DFT results

With DFT-r2SCAN, we obtain for AlGa₂Ru₃ in P4/mmm a volume per atom of 13.4 Å³/atom.
With r²SCAN+U, we obtain for Ni₂Cs₅Cl₉ in C2/m a largest atomic magnetic moment of 1.66 μB, a μ_0M of 0.00 T and a min(E_non-FM) − E_FM of -6 meV per magnetic atom.
Calculations on LaB₆ in Pm3̄m with DFT-PBE yield a bulk modulus B of 175 GPa. When it is measured, the bulk modulus is 173 GPa (CaB6 type).
Calculations on ferroelectric CsH₂PO₄ with DFT-r2SCAN yield a mass density of 3.25 g/cc, a signed distance to the hull of all other phases (positive above) of -16 meV per atom and an E_coh per atom of 4.48 eV atom⁻¹. In experiments on CsH2PO4 (monoclinic, P21/m), the density is 3.2 g/cm³.
Calculations on C14 MgCo2 in P63/mmc with DFT-r2SCAN yield a formation enthalpy of 0.02 eV atom⁻¹.
Calculations on Mn₃B₁₀ in P2/m (double counting: fixed, kelvin: 600) with PBEsol+DMFT at 600 K with a fixed double counting, paramagnetic yield a DMFT gap in the paramagnetic phase of 0.0 eV, a DMFT mass renormalization of 1.7, a linear specific-heat coefficient γ (DMFT, per f.u.) of 17.0 mJ/(mol K²), a largest persistent on-site moment along one axis in the paramagnetic DMFT solution of 0.5 μB and a maximum root-mean-square z component of the instantaneous local moment in DMFT of 1.84 μB.
With DFT-r2SCAN, we obtain for BeNi₄Co₄ThSi₄ in I4/mcm a formation enthalpy of -0.55 eV atom⁻¹.
With DFT-r2SCAN, we obtain for NaGeO(PO4) in Pna21 a formation enthalpy of -2.19 eV atom⁻¹.
With DFT-r2SCAN, we obtain for EuCaSrO₃ in C2/c a magnetization M of 1.17 μB/atom.
Calculations on IrLiRb₂I₆ in P3̄m1 with r²SCAN+rVV10 yield a magnetization M of 0.00 μB/atom.
With r²SCAN+rVV10, we obtain for Cs2KP in P63/mmc a theoretical energy gap of 0.46 eV.
With DFT-r2SCAN, we obtain for V₃SiB₄ in R3̄m a formation enthalpy of -0.64 eV atom⁻¹.